First-principles data

## OH⁻-induced Ge-H bond rupture in the GeH(SiH3)2-H cluster of SiGe, with N(CH3)4⁺, in water, microsolvated by 3 additional H2O, c(preassociated etchant) = 1 mol/L, direct path without an adduct
ωB97M-V/C-PCM//B3LYP-D4 results
remark: this method missed its lab check; the change with temperature is unreliable; rough, as its top isn't a saddle; ωB97M-V's barriers for Ge and SiGe are far above those from measured etch rates
decadic logarithm of the Eyring–Polanyi rate per bond in s⁻¹ at 80 °C with the pre-formed etchant complex at 1 mol dm⁻³: -7.4

## pristine TiN(100), Ti atom (bonded to 4 F, and to N of the surface) of intact adsorbed TiF4, adsorption density 0.86 nm⁻²
r²SCAN+rVV10 results
r(Ti-F): 1.94 Å
adsorbate–surface Ti–N bond length: 1.88 Å
height above the topmost non-hydrogen atom of the adsorbate-free surface: 1.9 Å

## gas-phase dissociative ionization e⁻ + La(NH2)(NMe2)2 → La(NH2)(NMe2) + NMe2⁺ (rearranged) + 2 e⁻
ωB97M-V//ωB97X-D3(BJ) results
remark: not checked against measurements
thermochemical reaction threshold ΔE(0 K): 9.28 eV

## V_O near the interface of orthorhombic Hf0.5Zr0.5O2 with its (100) face on amorphous Al2O3, 2.9 Å deep in the a-Al2O3 layer measured from interface 2, bonded to 3 Al
HSE06 results
remark: one site in one model; a metastable level; this method missed its lab check; includes rebonding
vertical level for charge 0 → +1 above the VBM of orthorhombic Hf0.5Zr0.5O2: 2.43 eV
reorganization energy in the final charge state, q = 0 → +1: 1.47 eV
1D configuration coordinate offset ΔQ, charge states +1/0: 11.4 amu^½ Å